Simulation summary

At the rSCAN level, MoNb3S2Se6 [P3m1] (remark: doubtful: it includes the strain energy of another functional's geometry) shows a ΔH_f of -1.0 eV atom⁻¹. At the DFT-PBE level, ZrSi7C8 [R3m] shows a ΔH_f of -0.2 eV atom⁻¹. At the DFT (LDA) level, Sc2FeSe4 (scandium iron selenide) [Fd-3m] (remark: doubtful: it includes the strain energy of another functional's geometry) shows a ΔH_f of -1.2 eV atom⁻¹. According to DFT-PBEsol, Zr2CN [Pmmn] has a ΔH_f of -1.3 eV atom⁻¹. At the DFT (LDA) level, K5SeCl3 [P-62m] shows a ΔH_f of -1.6 eV atom⁻¹. According to DFT-r2SCAN, Al2B4N3As3 [P3m1] (remark: doubtful: it includes the strain energy of another functional's geometry) has a ΔH_f of 0.2 eV atom⁻¹. At the DFT-PBEsol level, ZnHgAsBr [R3m] shows a ΔH_f of -0.2 eV atom⁻¹. According to DFT-PBE, PtCu3Al8 intermetallic [C222] has a ΔH_f of -0.3 eV atom⁻¹. According to MACE-MPA-0 (machine-learned potential), ZnGeO2 [P4/nmm] (remark: doubtful: it includes the strain energy of another functional's geometry) has a ΔH_f of -1.2 eV atom⁻¹. According to LAK, AlTaCl8 (aluminum tantalum chloride) [P2] (remark: doubtful: it includes the strain energy of another functional's geometry) has a ΔH_f of -1.7 eV atom⁻¹. According to PET-OMat-S (machine-learned potential), InGa2Sb3 (indium gallium antimonide) [P3m1] has a ΔH_f of -0.1 eV atom⁻¹. According to DFT (LDA), SbTaC2 [P63mc] (remark: doubtful: it relaxed to a cell whose proportions differ from the given one's by over 8%) has a ΔH_f of 0.8 eV atom⁻¹. According to DFT-PBEsol, AgYO2 [R-3m] has a ΔH_f of -2.2 eV atom⁻¹. At the PET-MAD-S 1.6 (machine-learned potential) level, Pb4Nb2C3Ge3 [P3m1] (remark: doubtful: it relaxed to a cell whose proportions differ from the given one's by over 8%) shows a ΔH_f of 0.7 eV atom⁻¹. At the DFT-PBEsol level, CdGeCO [P3m1] shows a ΔH_f of 0.4 eV atom⁻¹. At the DFT-PBEsol level, V2CSi [R-3m] (remark: doubtful) shows a ΔH_f of -0.5 eV atom⁻¹. Experiment gives Cd3P2 (P42/nmc) a formation enthalpy of -27.4 kcal/mol (298 K). According to DFT-r2SCAN, Cd3P2 (cadmium phosphide) [Pn-3m] has a ΔH_f of 0.1 eV atom⁻¹. At the r²SCAN+rVV10 level, GeSi4C4Sn [P3m1] (remark: doubtful: it includes the strain energy of another functional's geometry) shows a ΔH_f of 0.2 eV atom⁻¹. According to DFT-PBE, LiLaRu2O6 (lithium lanthanum ruthenium oxide) [P4/mmm] has a ΔH_f of -1.6 eV atom⁻¹. When Mn5Si3 (P63/mcm) is measured, the formation enthalpy is -200.83 kJ/mol (298 K). At the DFT-PBE level, D8₈ Mn5Si3 shows a ΔH_f of -0.3 eV atom⁻¹. According to DFT-PBEsol, BaMn2P2 (barium manganese phosphide) [I4/mmm] has a ΔH_f of -0.8 eV atom⁻¹. According to SCAN, RuNi2Ge (ruthenium nickel germanide) [Fm-3m] has a ΔH_f of 0.1 eV atom⁻¹. According to DFT (LDA), CdHgTe2 (cadmium mercury telluride) [R3m] has a ΔH_f of -0.3 eV atom⁻¹. At the LAK level, Al2NP [R3m] (remark: doubtful: it includes the strain energy of another functional's geometry) shows a ΔH_f of -0.8 eV atom⁻¹. At the DFT (LDA) level, RuCoSi4 [P4/mmm] shows a ΔH_f of -0.5 eV atom⁻¹. At the PET-OMat-S (machine-learned potential) level, Al2Zr4CN [P-31m] shows a ΔH_f of -0.9 eV atom⁻¹. According to WC, L10 PtCo [P4/mmm] (remark: doubtful: it includes the strain energy of another functional's geometry) has a ΔH_f of -0.1 eV atom⁻¹. According to DFT-PBE, Sc2GaN3 (scandium gallium nitride) [C2/c] has a ΔH_f of -1.2 eV atom⁻¹. At the DFT-PBE level, TiTaN2 (titanium tantalum nitride) [P4/mmm] shows a ΔH_f of -1.3 eV atom⁻¹. At the DFT-PBEsol level, Cd4SeTe3 [Pm] shows a ΔH_f of -0.4 eV atom⁻¹. At the PET-OMat-S (machine-learned potential) level, HfSiC2 [P3m1] shows a ΔH_f of -0.1 eV atom⁻¹. At the PET-OMAD-S+D3(BJ) (machine-learned potential) level, MoWS2Se2 [P-6m2] shows a ΔH_f of -0.8 eV atom⁻¹.